Simulation summary

compound  space group  case  theory  result
WS3  P6/mmm  at 2 GPa  SevenNet-0 (machine-learned potential)  mean atomic volume 26.5 Å3/atom
Ti3Co2Al2  C2/m  +1.5% biaxial strain in the (001) plane, other dimensions held  GGA-PBE  DOS near EF (about ±0.2 eV) 0.913 states/eV per atom